Calculated properties

With MACE-MPA-0 (machine-learned potential), we obtain for SbOBr3 in C2/m (remark: doubtful: it includes the strain energy of another functional's geometry) a heat of formation of -0.69 eV/atom.
Calculations on Rh2 S6 Sr1 in P3̄1m with BLYP (remark: doubtful: it includes the strain energy of another functional's geometry) yield a heat of formation of -0.53 eV/atom.
With r²SCAN, we obtain for P4 S1 Y5 in Immm a heat of formation of -2.03 eV/atom.
Calculations on Br4 I1 In5 in C2/m with r²SCAN yield a heat of formation of -0.77 eV/atom.
With r²SCAN, we obtain for Fe4 Ni1 Ti5 in P4/mmm a heat of formation of -0.24 eV/atom.
With optPBE-vdW, we obtain for K2 Li1 Sb1 in Cmcm a heat of formation of -0.55 eV/atom.
Calculations on C2 Ga2 Mn1 V3 in P6̄m2 with PET-OMat-S (machine-learned potential) yield a heat of formation of -0.45 eV/atom.
With r2SCAN+D3(BJ), we obtain for Hf3 Se8 V1 in R3̄m (remark: doubtful: it includes the strain energy of another functional's geometry) a heat of formation of -1.33 eV/atom.
With HSE06+D3(BJ), we obtain for S2 Se1 Sn3 Te3 in R3 (remark: doubtful: it includes the strain energy of another functional's geometry) a heat of formation of -0.26 eV/atom.
With GGA-PBEsol, we obtain for Al1 In3 La12 in P4/mmm a heat of formation of -0.30 eV/atom.
Calculations on C1 Fe1 Mn2 Zn1 in P4/mmm with vdW-DF2 yield a heat of formation of 0.00 eV/atom.
With r²SCAN, we obtain for Co1 Mn3 in Immm a heat of formation of 0.04 eV/atom.
With GGA-PBEsol, we obtain for In1 Mg1 Ni1 Pt1 in F4̄3m a heat of formation of -0.44 eV/atom.
With PET-MAD-S 1.6 (machine-learned potential), we obtain for S1 Te1 Y2 in R3m a heat of formation of -1.93 eV/atom.
Calculations on B1 Ba1 N1 Pd1 in P4/nmm with PET-OMat-S (machine-learned potential) yield a heat of formation of -0.79 eV/atom.
With optPBE-vdW, we obtain for Cd2 Se3 Sn1 in P3̄m1 a heat of formation of -0.50 eV/atom.